Simulation summary

amorphous phase of In-Ga-Zn-O with 1:1:4 cation stoichiometry, 13 non-hydroxyl O atoms (those within 4 Å of the defect) at interstitial H (charge -1; as a hydroxyl; nearest metals Ga at 2.4 Å, Ga at 2.6 Å, Ga at 2.6 Å, Zn at 2.7 Å and Zn at 2.8 Å) / r2SCAN (remark: not checked against measurements; a learned potential made the glass; it may ionize in a larger cell; metals trap two of the electrons, and in HSE06 such forms are almost never as stable as charge +1; includes a lasting rearrangement of the glass; without the cell's charged background, about 0.2 eV higher per unit of positive charge) / mean initial-state ΔEB(O 1s) relative to the same atoms with no defect 0.05 eV
amorphous Ga-Zn mixed oxide with a molar Ga-to-Zn ratio of 2:1, 12 O atoms (those within 4 Å of the defect) at an O vacancy holding one H (charge +1; as H on metal; the missing O was bonded to 2 Ga and 1 Zn; nearest metals Zn at 1.7 Å, Ga at 1.8 Å, Ga at 3.1 Å, Ga at 3.3 Å and Ga at 3.3 Å) / r2SCAN (remark: not checked against measurements; a learned potential made the glass; without the cell's charged background, about 0.2 eV higher per unit of positive charge) / mean initial-state ΔEB(O 1s) relative to the same atoms with no defect -0.11 eV
amorphous In-Ga-Zn oxide (In:Ga:Zn = 2:1:2), 9 non-hydroxyl O atoms (those within 4 Å of the defect) at interstitial H (charge -1; as a hydroxyl; nearest metals Zn at 2.4 Å, In at 2.5 Å, Zn at 2.7 Å, In at 2.9 Å and In at 3.0 Å) / r2SCAN (remark: not checked against measurements; a learned potential made the glass; it may ionize in a larger cell; metals trap two of the electrons, and in HSE06 such forms are almost never as stable as charge +1; without the cell's charged background, about 0.2 eV higher per unit of positive charge) / mean initial-state ΔEB(O 1s) relative to the same atoms with no defect -0.10 eV
amorphous phase of In-Ga-Zn-O with 4:1:1 cation stoichiometry, 11 O atoms (those within 4 Å of the defect) at an O vacancy holding one H (charge +1; as H on metal; the missing O was bonded to 2 In and 1 Ga; nearest metals Ga at 1.7 Å, In at 2.4 Å, In at 2.6 Å, In at 3.3 Å and In at 3.6 Å) / r2SCAN (remark: not checked against measurements; a learned potential made the glass; without the cell's charged background, about 0.2 eV higher per unit of positive charge) / mean initial-state ΔEB(O 1s) relative to the same atoms with no defect 0.10 eV
amorphous In-Zn mixed oxide with a molar In-to-Zn ratio of 5:1, 11 non-hydroxyl O atoms (those within 4 Å of the defect) at interstitial H (charge -1; as a hydroxyl; nearest metals In at 2.6 Å, In at 3.0 Å, In at 3.0 Å, In at 3.3 Å and In at 3.3 Å) / r2SCAN (remark: not checked against measurements; a learned potential made the glass; the structure isn't a minimum in HSE06; it may ionize in a larger cell; metals trap two of the electrons, and in HSE06 such forms are almost never as stable as charge +1; includes a lasting rearrangement of the glass; without the cell's charged background, about 0.2 eV higher per unit of positive charge) / mean initial-state ΔEB(O 1s) relative to the same atoms with no defect 0.28 eV
amorphous phase of In-Ga-Zn-O with 1:2:1 cation stoichiometry, 12 O atoms (those within 4 Å of the defect) at an O vacancy (charge 0; the missing O was bonded to 1 In and 2 Ga; nearest metals Ga at 1.4 Å, Ga at 1.5 Å, In at 3.3 Å, In at 3.4 Å and Ga at 3.5 Å) / r2SCAN (remark: not checked against measurements; a learned potential made the glass; includes a lasting rearrangement of the glass) / mean initial-state ΔEB(O 1s) relative to the same atoms with no defect -0.06 eV
amorphous In-Ga mixed oxide with a molar In-to-Ga ratio of 1:1, 14 O atoms (those within 4 Å of the defect) at an O vacancy holding one H (charge -1; as H on metal; the missing O was bonded to 2 In and 1 Ga; nearest metals Ga at 1.5 Å, In at 1.8 Å, In at 2.3 Å, Ga at 3.0 Å and Ga at 3.3 Å) / r2SCAN (remark: not checked against measurements; a learned potential made the glass; it may ionize in a larger cell; metals trap two of the electrons, and in HSE06 such forms are almost never as stable as charge +1; without the cell's charged background, about 0.2 eV higher per unit of positive charge) / mean initial-state ΔEB(O 1s) relative to the same atoms with no defect -0.11 eV
amorphous phase of In-Ga-Zn-O with 10:1:1 cation stoichiometry, 11 O atoms (those within 4 Å of the defect) at interstitial H (charge -1; as H on metal; nearest metals In at 1.8 Å, Zn at 2.2 Å, In at 2.8 Å, In at 3.2 Å and In at 3.2 Å) / r2SCAN (remark: not checked against measurements; a learned potential made the glass; usually not the lowest form at this charge; includes a lasting rearrangement of the glass; without the cell's charged background, about 0.2 eV higher per unit of positive charge) / mean initial-state ΔEB(O 1s) relative to the same atoms with no defect -0.18 eV
amorphous phase of In-Ga-Zn-O with 1:1:2 cation stoichiometry, 11 non-hydroxyl O atoms (those within 4 Å of the defect) at interstitial H (charge +1; as a hydroxyl; nearest metals In at 2.7 Å, In at 2.8 Å, Zn at 2.9 Å, Zn at 2.9 Å and Ga at 3.1 Å) / r2SCAN (remark: not checked against measurements; a learned potential made the glass; without the cell's charged background, about 0.2 eV higher per unit of positive charge) / mean initial-state ΔEB(O 1s) relative to the same atoms with no defect -0.04 eV
amorphous Ga2O3, 12 O atoms (those within 4 Å of the defect) at interstitial H (charge -1; as H on metal; nearest metals Ga at 1.5 Å, Ga at 2.2 Å, Ga at 2.7 Å, Ga at 2.8 Å and Ga at 2.9 Å) / r2SCAN (remark: not checked against measurements; a learned potential made the glass; usually not the lowest form at this charge; without the cell's charged background, about 0.2 eV higher per unit of positive charge) / mean initial-state ΔEB(O 1s) relative to the same atoms with no defect 0.01 eV
amorphous Ga-Zn mixed oxide with a molar Ga-to-Zn ratio of 1:1, 12 O atoms (those within 4 Å of the defect) at an O vacancy holding one H (charge +1; as H on metal; the missing O was bonded to 2 Ga and 1 Zn; nearest metals Ga at 1.8 Å, Zn at 2.0 Å, Ga at 3.1 Å, Ga at 3.5 Å and Zn at 3.6 Å) / r2SCAN (remark: not checked against measurements; a learned potential made the glass; without the cell's charged background, about 0.2 eV higher per unit of positive charge) / mean initial-state ΔEB(O 1s) relative to the same atoms with no defect 0.06 eV
amorphous phase of In-Ga-Zn-O with 3:2:1 cation stoichiometry, 14 O atoms (those within 4 Å of the defect) at an O vacancy (charge 0; the missing O was bonded to 2 In, 1 Ga and 1 Zn; nearest metals Zn at 1.5 Å, Ga at 1.7 Å, In at 2.2 Å, In at 2.7 Å and In at 3.2 Å) / r2SCAN (remark: not checked against measurements; a learned potential made the glass) / mean initial-state ΔEB(O 1s) relative to the same atoms with no defect 0.04 eV